[HSE06 on r2SCAN+rVV10 geometries] a parallel bilayer of InSe in AbbA BccB stacking, sites lettered from the bottom, anions in capitals (remark: not checked against measurements): computed band-gap energy = 1.87 eV
[DD-PBE0 on r2SCAN+rVV10 geometries] rutile (100) TiO2/GeO2 SL, 3 cation layers alternating with 3, no applied stress, P2/m space group (remark: not checked against measurements): computed band-gap energy = 3.23 eV
[r2SCAN+rVV10] tetragonal (P42/nmc) ZrO2 with Si on 6.25% of the cation sites and Ce on 6.25% of the cation sites, stress-free, one quasi-random Zr28Si2Ce2O64 cell (remark: not checked against measurements; the tetragonal cell is distorted, and is tetragonal only on average): computed band-gap energy (counting any defect levels) = 2.41 eV
[HSE06 on r2SCAN+rVV10 geometries] single-layer GeS with the SnS-type structure, under +4% uniaxial strain along the armchair direction, zigzag lattice constant fixed, relaxed from a polar initial structure (remark: not checked against measurements): computed band-gap energy = 2.50 eV
[DFT (LDA)] rock salt Al0.67Sc0.33N with Ca on 2.08% of the cation sites and O on 2.08% of the anion sites, stress-free, one quasi-random Al31Sc16CaN47O cell (remark: the same calculation in HSE06 missed its lab check): computed band-gap energy (counting any defect levels) = 1.22 eV
[rev-vdW-DF2 with spin-orbit coupling] 5-layer stack of WSe2 in AbA CaC BcB CbC BaB stacking, anion positions in capital letters, lowest atomic plane first (remark: not checked against measurements): computed band-gap energy = 0.91 eV
[DFT (PBEsol)] rutile TiO2 with 4 La for Ti and 2 O vacancies in 8 formula units, lowest arrangement found, stress-free, space group Cc (remark: not checked against measurements; the rutile cell is probably only metastable; the rutile cell is partly reconstructed): computed band-gap energy = 2.90 eV
[DFT (PBEsol)] wurtzite GaN with Hf on 6.25% of the cation sites and compensating vacancies on 2.08% of the cation sites, stress-free, one quasi-random Ga44Hf3N48 cell (remark: the same calculation in HSE06 missed its lab check): computed band-gap energy (counting any defect levels) = 0.91 eV
[HSE06 on r2SCAN+rVV10 geometries] 0°-aligned WS2/WS2 bilayer (bottom layer AbA, top layer BcB), anion sites in capitals, lowest plane first, at a biaxial strain of +1% (remark: not checked against measurements): computed band-gap energy = 1.64 eV
[HSE06 on r2SCAN+rVV10 geometries] polar orthorhombic (Pca21) ZrO2 with Y on 3.12% of the cation sites and Ta on 3.12% of the cation sites, stress-free, one quasi-random Zr30YTaO64 cell, uniform polarization reversal with oxygen crossing the cation planes, through Pbcm: computed band-gap energy (at the transition state) = 5.30 eV
[DFT (PBEsol)] rutile phase of TiO2, C2 phase, (111) film, biaxial strain of +0.5% (remark: not checked against measurements; its symmetry isn't settled): computed band-gap energy = 1.88 eV
[HSE06 on r2SCAN+rVV10 geometries] wz-Al0.75Sc0.25N with Ge and compensating vacancies on 6.25% and 2.08% of the cation lattice sites, respectively, unstressed, one Al32Sc12Ge3N48 SQS, +P to −P along the lowest unconstrained path located, 48 f.u. switched: computed band-gap energy (at the transition state) = 3.89 eV
[HSE06 on r2SCAN+rVV10 geometries] GaN in the wurtzite structure with 4.17% of its cations and 4.17% of its nitrogen atoms removed to form compensating vacancies, unstressed, Ga46N46 simulation cell, polarization switching of 48 f.u. along the lowest unconstrained path identified: computed band-gap energy (at the transition state) = 1.94 eV
[HSE06 on r2SCAN+rVV10 geometries] rock salt Ga0.75Sc0.25N with compensating vacancies on 4.17% of the cation sites and compensating vacancies on 4.17% of the N sites, zero stress, one Ga34Sc12N46 special quasirandom structure (SQS) (remark: this method missed its lab check): computed band-gap energy (counting any defect levels) = 2.60 eV
[DFT (LDA)] layered hexagonal (held flat) Al0.67Sc0.33N with Ga on 8.33% of the cation sites, clamped to the wurtzite phase's (0001) plane at 0% biaxial strain, one quasi-random Al28Sc16Ga4N48 cell (remark: the same calculation in HSE06 missed its lab check): computed band-gap energy (counting any defect levels) = 1.38 eV
[HSE06 on r2SCAN+rVV10 geometries] layered hexagonal phase of GaN with a boron cation fraction of 16.7%, constrained to stay flat, zero stress, one Ga40B8N48 special quasirandom structure (SQS) (remark: this method missed its lab check): computed band-gap energy (counting any defect levels) = 2.90 eV